Calculated properties

Task: estimate the r²SCAN result for HfTaTi2N2 (space group Pm).
Answer: avg. NN distance at the Ta site (3 neighbors) 2.163 Å

Task: estimate the PBEsol result for LaYMo2N6 (space group Amm2) (-2.25% biaxial strain in the (010) plane).
Answer: energy difference ΔE with respect to the unstrained lattice 9.210 meV/atom and mean in-plane normal stress in the tension-positive convention -4.643 GPa

Task: estimate the LDA result for In$_{2}$GaAl$_{3}$P$_{6}$ (space group #157).
Answer: atomic volume 21.5 A^3/atom

Task: estimate the MACE-MPA-0 (machine-learned potential) result for A15 Nb3Sn (space group Pm-3n) (+2% uniaxial strain along [111], other dimensions held).
Answer: softest optical mode frequency at q = 0 (negative if unstable) 77.32 cm-1

Q: What does TASK give for Ga$_{4}$SnSb$_{2}$Se (space group #121)?
A: The electron band mass is 0.04 mₑ.

Task: estimate the vdW-DF-cx+SOC result for MoFe$_{2}$Rh (space group #139).
Answer: total magnetic moment per atom 0.17 μB/atom

Q: What does vdW-DF2 give for As$_{5}$P$_{3}$ (space group #1)?
A: The atomic volume is 26.1 A^3/atom.

Task: estimate the PBEsol result for BaZnPH (space group #156) (remark: without LO-TO splitting).
Answer: highest Γ-point phonon frequency 1134 cm-1

Q: What does MACE-MPA-0 (machine-learned potential) give for YNi4Sn (space group Cmmm)?
A: The Hill shear modulus is 60.34 GPa, the Hill-averaged Young's modulus is 156.4 GPa, the ν (Hill average) is 0.296, the aggregate compressional wave velocity V$_{P}$ is 5.123 km/s, the transverse sound velocity v$_{t}$ of the polycrystalline aggregate is 2.756 km/s and the Θ$_{D}$ (elastic) is 368.1 K.

Task: estimate the HSE06 result for Mg2Y2CuAu3 (space group I4mm).
Answer: electronic density of states near the Fermi level (within about 0.2 eV) 0.480 states/eV per atom

Q: What does r²SCAN give for CdLa$_{3}$O (space group #221) (remark: without LO-TO splitting)?
A: The highest Γ-point phonon frequency is 337 cm-1.

Q: What does HSE06+D3 give for CaAgTeCl (space group #166)?
A: The calculated E$_{g}$ is 2.63 eV.

Q: What does PBEsol give for Bi$_{3}$O$_{4}$Br (space group #123)?
A: The elastic modulus C$_{33}$ is 74.78 GPa, the elastic modulus C$_{44}$ is 24.17 GPa, the optical transition energy (median) is 5.589 eV, the ν (Hill average) is 0.279, the aggregate compressional wave velocity V$_{P}$ is 3.560 km/s and the transverse sound velocity v$_{t}$ of the polycrystalline aggregate is 1.970 km/s.

Q: What does PBEsol+U give for KZn₂BO₃Br₂ (space group R32)?
A: The relative permittivity ε$_{r}$ (electronic contribution, averaged over directions) is 2.653, the n$_{avg}$ (long-wavelength limit, mean over directions) is 1.629 and the birefringence n$_{∥}$ − n$_{⊥}$ relative to the optic axis is 0.036.

Task: estimate the r²SCAN result for InGa$_{2}$AlAs$_{4}$ (space group #38).
Answer: formation enthalpy -0.46 eV per atom

Task: estimate the B3PW91 result for NaScSe$_{2}$ (space group #166).
Answer: calculated direct gap E$_{g}$,dir 3.383 eV